DFT results

Task: estimate the rev-vdW-DF2 result for HCO/Ru(0001) (methylcyclopentadienyl precoverage 1.9 nm⁻²) (1.59 nm² surface supercell) (remark: an adsorbed state may be short-lived).
Answer: shortest C–Ru bond length between adsorbate and surface 1.98 Å, shortest O–Ru bond length between adsorbate and surface 2.15 Å, carbon–hydrogen bond length in the adsorbate 1.12 Å and carbon–oxygen bond length in the adsorbate 1.28 Å